## InTm₂ (P6₃/mmc)
LDA results
magnetic moment: 0.89 Bohr magnetons per atom

## VCa₂O₃ (C2/m)
HSEsol results
magnetic moment: 0.00 Bohr magnetons per atom

## GaCe₃N (Pm3̄m)
PBEsol results
magnetic moment: 0.35 Bohr magnetons per atom

## NiPdF₆ (R3̄)
PBE0 results
magnetic moment: 0.25 Bohr magnetons per atom
observed: saturation moment per atom 0.177 μB (LiSbF6 type, 4.2 K, magnetization vs 1/H)

## GaCo₂Sc₃ (P4/mmm), under uniaxial strain of -1.2% in the [001] direction
LDA results
magnetic moment: 0.09 Bohr magnetons per atom

## thortveitite-type cobalt pyroarsenate
PBEsol results
remark: doubtful: it relaxed to a cell whose proportions differ from the given one's by over 8%
magnetic moment: 0.55 Bohr magnetons per atom

## dicobalt boride (I4/mcm), P = 8 GPa
r2SCAN+SOC results
magnetic moment: 0.87 Bohr magnetons per atom
observed: Co2B (Al2Cu type, I4/mcm) at ambient pressure: saturation moment per atom 0.507 μB (bulk magnetic measurements)

## Na3MnH6 (R-3), -1.2% biaxial strain in the (11-20) plane
HSEsol results
magnetic moment: 0.20 Bohr magnetons per atom

## TiCrNiAl (F-43m), +2.4% uniaxial strain along [001], other dimensions held
PBEsol results
magnetic moment: 0.29 Bohr magnetons per atom

## MnNi2Al3 (P4/mmm)
HSE06 results
magnetic moment: 0.57 Bohr magnetons per atom

## FeGeF₆ (R3̄)
r2SCAN results
magnetic moment: 0.50 Bohr magnetons per atom

## CuMnSb (P4/nmm)
PBEsol+SOC results
magnetic moment: 0.61 Bohr magnetons per atom

## PtNiF₆ (R3̄), -1.5% equibiaxial strain in (101̄0)
B1WC results
magnetic moment: 0.25 Bohr magnetons per atom
observed: unstrained PtNiF6 (LiSbF6 type, R-3): saturation moment per atom 0.136 μB (4.2 K, magnetization vs 1/H)

## AuPtRuV (Pmmm)
rev-vdW-DF2 results
magnetic moment: 0.12 Bohr magnetons per atom

## Hf2CrMn3 (R-3m), -1.5% uniaxial strain along [1-100]
r2SCAN results
remark: doubtful
magnetic moment: 0.57 Bohr magnetons per atom

## VMo3Ru4 (P-6m2)
r2SCAN results
magnetic moment: 0.16 Bohr magnetons per atom

## AlSnMn (P4₂/mmc)
WC results
magnetic moment: 0.52 Bohr magnetons per atom

## RuLiF₆ (P312), +1% equibiaxial strain in (112̄0)
DD-PBE0 results
magnetic moment: 0.38 Bohr magnetons per atom

## AgNi5 (Cmmm)
vdW-DF-cx results
magnetic moment: 0.43 Bohr magnetons per atom

## CuSrO₂ (P4/mmm), fixed CaCuO₂ cell
OFR2 results
magnetic moment: 0.00 Bohr magnetons per atom

## TiSc₂Te₄ (Cmmm)
PBEsol results
magnetic moment: 0.14 Bohr magnetons per atom

## triiron aluminide (Fm3̄m), under biaxial strain of +2% in the (001) plane, other dimensions fixed
WC results
magnetic moment: 1.59 Bohr magnetons per atom
observed: unstrained Fe3Al (Fm-3m): saturation moment per atom 1.3 μB

## RuSrBa₂S₆ (R3̄)
PBEsol+SOC results
remark: not the ground state
magnetic moment: 0.27 Bohr magnetons per atom

## L21 GaCo₂Hf
PBEsol results
magnetic moment: 0.25 Bohr magnetons per atom
observed: saturation moment per atom 0.135 μB (at 4.2 or 5 K)